wurtzite GaN alloyed with Y at 33.3% of the cation sites, (0001) layer biaxially strained by -1%, one Ga32Y16N48 quasirandom cell, no configurational averaging
functional: DFT-LDA
remark: not checked against measurements
k_t²: 9.1 %

wurtzite Al0.67Sc0.33N with Si on 2.08% of the cation sites and C on 2.08% of the anion sites, stress-free, one quasi-random Al31Sc16SiCN47 cell
functional: r2SCAN meta-GGA
remark: the same calculation in r2SCAN+rVV10 missed its lab check
k_t²: 19.1 %

wurtzite AlN with Sb on 16.7% of the cation sites, stress-free, one quasi-random Al40Sb8N48 cell
functional: HSE06 hybrid DFT
remark: the same calculation in r2SCAN+rVV10 missed its lab check
k_t²: 2.0 %

Ca-Zr co-doped wurtzite GaN with 4.17% Ca and 4.17% Zr on the cation sites, zero stress, one Ga44Ca2Zr2N48 special quasirandom structure (SQS)
functional: r2SCAN meta-GGA
remark: not checked against measurements
k_t²: 2.6 %

Be-Sn co-doped wurtzite GaN with 8.33% Be and 8.33% Sn on the cation sites, zero stress, one Ga40Be4Sn4N48 special quasirandom structure (SQS)
functional: HSE06 hybrid DFT
remark: not checked against measurements
k_t²: 1.6 %

Na-Y co-doped wurtzite ZnO with 8.33% Na and 8.33% Y on the cation sites, zero stress, one Zn40Na4Y4O48 special quasirandom structure (SQS)
functional: r2SCAN+rVV10
remark: not checked against measurements
k_t²: 13.9 %

wurtzite Al0.67Sc0.33N alloyed with La at 12.5% of the cation sites, zero stress, one Al26Sc16La6N48 special quasirandom structure (SQS)
functional: DFT (PBEsol)
remark: the same calculation in r2SCAN+rVV10 missed its lab check
k_t²: 16.5 %

wurtzite Al0.75Sc0.25N with Y on 12.5% of the cation sites, stress-free, one quasi-random Al30Sc12Y6N48 cell
functional: DFT (PBEsol)
remark: the same calculation in r2SCAN+rVV10 missed its lab check
k_t²: 23.4 %